Calculated properties

Formula	Symmetry	Functional	Formation enthalpy [eV atom⁻¹]	lab value
LaNi	Cmcm	DFT-r2SCAN	-0.3	formation enthalpy -49.6 kJ/mol (CrB type)
PtIrO₄	Cmmm	DFT-r2SCAN	-0.8	-
Ni₃Zn	I4/mmm	DFT-r2SCAN	-0.1	-
Sc₁₁Os₄	Fm3̄m	DFT-r2SCAN	-0.4	-
Zr₉Co₇In₁₄	Fm3̄m	r2SCAN+rVV10	-0.4	-
CdInPS	Pmn21	r2SCAN+rVV10	-0.6	-
Ca3Mo2O7	Cc	r2SCAN+U	-2.7	-
Sr₂Nb₈O₁₁	I4/mmm	DFT-PBEsol	-2.4	-
Hf₃SiO₈	P4̄3m	r2SCAN+rVV10	-3.6	-
In₁₆CAs₁₅	I4̄3m	r2SCAN+rVV10	-0.3	-
Ba₇MgW₈N₂₄	P1	DFT-HSE06	-0.5	-
NiAu(CN)₄	Cmcm	r2SCAN+rVV10	0.6	-
rhombohedral Al₄C₃	R3̄m	r2SCAN+D4	-0.2	formation enthalpy -0.309 eV/atom (298 K)
ordered ZnSe₀.₈S₀.₂	I4̄	r2SCAN+rVV10	-0.9	-
Ti₄CH₃	R3̄m	DFT-r2SCAN	-0.6	-
PuMnGe	Pmn21	DFT-r2SCAN	-0.5	-
Pd₆B	C2/c	DFT-PBEsol	-0.2	-
Cu₂₄Sn₃RuW₄S₃₂	I4̄2m	DFT-r2SCAN	-0.4	-
Pd2AuSn2	P3m1	DFT-r2SCAN	-0.4	-
Mn₅O₈	C2/m	DFT-HSE06	-1.8	-
BaGaN	Cmcm	DFT-r2SCAN	-0.6	-
Th₈MgC₅	C2/m	DFT-r2SCAN	-0.3	-
Y₃CdO	Pm3̄m	r2SCAN+rVV10	-1.5	-
CsSbO₃	R3̄	r2SCAN+rVV10	-1.8	-
ordered Zr₀.₀₆₂₅Ti₀.₉₃₇₅N	Im3̄m	DFT-r2SCAN	-1.9	-
Sc5MgIn3	P63/mcm	DFT-r2SCAN	-0.5	-
Rb₂Hg₃Br₈	Cm	r2SCAN+rVV10	-1.0	-
CsC2AsH6Se2	C2/c	DFT-HSE06	-0.3	-
hexagonal ZrP	P63/mmc	DFT-r2SCAN	-1.6	-
WRu2Zn	Fm-3m	DFT-r2SCAN	-0.2	-
clinopyroxene MgGeO₃	C2/c	r2SCAN+rVV10	-2.4	MgGeO3 (phase not stated): formation enthalpy -1208.3 kJ/mol (298 K)
NiNb3S6	P6322	DFT-r2SCAN	-1.2	-